Simulation summary

Compound & System & Functional & Remark & ΔE$_{elec}$ of reaction [eV] & ΔG at 200 °C with each gas at 1 bar [eV] & ΔG at 300 °C with each gas at 1 bar [eV] & ΔG at 400 °C with each gas at 1 bar [eV] \\
\hline
reaction Ru(Me-amd)2(CO)2(g) + 2 H2O(g) → Ru(s) + 2 CH3NC(CH3)NCH2(g) + 2 CO2(g) + 3 H2(g) & Me-amd: N,N'-dimethylacetamidinate & rev-vdW-DF2 & this method missed its lab check, putting depositions too far uphill & 3.10 & 0.02 & -0.48 & -0.98 \\
reaction Mo(CH2CHCH2)4(g) + (CH3)3CNH2(g) → Mo(s) + 14/3 CH3CHCH2(g) + CH3CN(g) & - & rev-vdW-DF2 & this method missed its lab check, putting depositions too far uphill & 0.59 & -3.23 & -3.96 & -4.68 \\
reaction Rh(C2H4)2(acac)(g) + 7 O2(g) → Rh(s) + 7 CO2(g) + 2 CO(g) + 15/2 H2(g) & acac: acetylacetonate & r²SCAN+rVV10//rev-vdW-DF2 & this method missed its lab check, putting depositions too far uphill & -23.51 & -29.79 & -30.82 & -31.87 \\